With r2SCAN+rVV10, we obtain for orthorhombic BaTiO₃(100) on a MoSe₂(0001) substrate a work of separation of 0.521 J/m² and a shortest distance across of 2.98 Å. Calculations on a film of RuAl(110) on Y₂O₃(110) with r2SCAN+rVV10 yield a spacing of 2.14 Å. With r2SCAN+rVV10 with HSE06 band edges, we obtain for P63/mmc AuSn(10-10) on Pnma CaSnO3(010) (remark: this method failed a lab check: a barrier's change between two metals on one substrate) an electron barrier of 0.928 eV and a hole barrier of 3.28 eV. Calculations on an AlAs(110)/InN(112̄0) stack with r2SCAN+rVV10 with HSE06 band edges yield a valence offset (film less substrate) of 0.769 eV and a conduction offset (film less substrate) of 2.06 eV. With r2SCAN+rVV10 with HSE06 band edges, we obtain for a NaCl(100)/RbF(100) stack a valence offset (film less substrate) of 1.43 eV and a conduction offset (film less substrate) of 0.378 eV. Calculations on Ti(0001) on an AlN(101̄0) substrate with r2SCAN+rVV10 (remark: this method failed a lab check: work of separation) yield a work of separation of 3.10 J/m². Calculations on the BiGaO₃/NaSbO₃ heterojunction, strained to CaTiO₃ (001) with a dielectric-dependent hybrid + spin-orbit coupling (remark: this method failed a lab check: barrier for electrons) yield an electron barrier from the first layer into the second of -1.47 eV. Calculations on a-SiO₂/a-HfO₂ (oxide layer: 75% Zr + 25% Gd) with r²SCAN (remark: a learned potential made the glass) yield a threshold shift of -0.094 V, an added thickness of 2.65 Å and an energy per cation from its crystalline oxide of 0.219 eV. With r2SCAN+rVV10, we obtain for GaSe (2L) (remark: this method failed a lab check: work of separation) a work of separation of 0.238 J/m². Calculations on Fm-3m LiBr(100) on Fddd RuAl2(111), fit 2 with r2SCAN+rVV10 with HSE06 band edges yield a valence offset (film less substrate) of -3.94 eV and a conduction offset (film less substrate) of 1.60 eV. Calculations on ZrN(100)/cubic ZnS(110) with r2SCAN+rVV10 with HSE06 band edges (remark: this method failed a lab check: a barrier's change between two metals on one substrate) yield an electron barrier of 0.641 eV and a hole barrier of 2.76 eV. Calculations on TaSi₂ in contact with InAs(100) with r2SCAN with HSE06 band edges (remark: this method failed a lab check: a barrier's change between two contacts on one III–V crystal; this method failed a lab check: a barrier's change between two nitrides or other such compounds on Si or Ge) yield an electron barrier of -0.408 eV and a hole barrier of 0.657 eV. With r2SCAN+rVV10, we obtain for Fm-3m YH2(111) on P21/c LaVO4(010) a shortest distance across of 2.20 Å and an interface dipole of -0.792 eV. With r2SCAN+rVV10 with HSE06 band edges, we obtain for Fm-3m SrF2(110) on I-42d CdGeAs2(101), fit 2 a valence offset (film less substrate) of -4.77 eV and a conduction offset (film less substrate) of 3.84 eV. Calculations on Cr(110) on LiNbO3(11−20) (lithium niobate structure) with r2SCAN+rVV10 with HSE06 band edges yield an electron barrier of 0.817 eV. Calculations on a BaF₂(110)/Ba₂CaWO₆(112) stack with r2SCAN+rVV10 with HSE06 band edges yield a valence offset (film less substrate) of -2.40 eV and a conduction offset (film less substrate) of 2.19 eV. Calculations on BePt in contact with SiO₂ with r2SCAN with HSE06 band edges (remark: a learned potential made the glass; doubtful) yield a hole barrier of 4.71 eV. With r²SCAN, we obtain for Y3MgOs2Ir2 (P4/mmm) (remark: the magnetic order is undecided) a largest atomic moment of 0.74 μB, a magnetisation of 0.00 T, a size of the spin polarisation at Fermi level of 0.00 % and a lead of parallel spins over the best other order of -3 meV per magnetic atom. Calculations on Fm-3m NaCl(100) on Fm-3m YN(100) with r2SCAN+rVV10 with HSE06 band edges yield a valence offset (film less substrate) of -3.56 eV and a conduction offset (film less substrate) of 2.06 eV. Calculations on In₃CdGeN₅ (C222₁) with r²SCAN yield a volume of 14.6 Å³/atom. With r2SCAN+rVV10, we obtain for R-3c Al2O3(01-12) on Pnma YFeO3(110) a work of separation of 2.20 J/m², a shortest distance across of 1.80 Å and an interface dipole of 1.65 eV. Calculations on AlGaZnRu₃ (P4mm) with r²SCAN yield a density of 9.60 g/cm³, an energy above competing phases of 79 meV/atom, a cohesive energy of 4.77 eV/atom and a states at Fermi level of 0.82 per eV per atom. With r2SCAN+rVV10 with HSE06 band edges, we obtain for P63/mmc Ti3Al(0001) on F-43m BAs(111)A, fit 3 (remark: this method failed a lab check: a barrier's change between two metals on one substrate) an electron barrier of 0.978 eV and a hole barrier of 0.777 eV. With r2SCAN+rVV10 with HSE06 band edges, we obtain for tetragonal MoO₂(101)/AlGaN₂(100) [wurtzite (11-20)] (remark: this method failed a lab check: a barrier's change between two metals on one substrate) an electron barrier of 1.69 eV and a hole barrier of 2.70 eV. With r2SCAN+rVV10, we obtain for P-3m1 HfS2(0001) on Fm-3m ZrO2(111) a work of separation of 0.437 J/m², a shortest distance across of 3.28 Å and an interface dipole of -0.577 eV. With r2SCAN with hybrid band edges, we obtain for a Lu₀.₇Al₀.₃O₀.₉₁N₀.₃₉ gate dielectric on 4H-SiC (remark: a learned potential made the glass; this method failed a lab check: barrier for electrons) an electron barrier of -0.0820 eV. With r2SCAN+rVV10, we obtain for NbAs(101) on an AlN(101̄0) substrate a shortest distance across of 1.95 Å and an interface dipole of 0.621 eV. With r²SCAN, we obtain for Mg₁₁Cu₂S₁₂ (P3̄m1) a calculated band gap of 2.07 eV. With r2SCAN+rVV10 with HSE06 band edges, we obtain for P42/mnm GeO2(100) on Imma MgB7(011) a valence offset (film less substrate) of -3.05 eV and a conduction offset (film less substrate) of -1.45 eV. Calculations on a hexagonal CdSe(0001)A/Ge₂Sb₂Te₅(0001) stack, lattice match 2 with r2SCAN+rVV10 with HSE06 band edges yield a valence offset (film less substrate) of -0.511 eV and a conduction offset (film less substrate) of 0.614 eV. Calculations on Ta₂Zr₂GeB₆ (P6̄m2) with r²SCAN yield a calculated band gap of 0.00 eV. With r²SCAN, we obtain for a W₉Nb(015) slab (P2/m) a work function of 4.77 eV.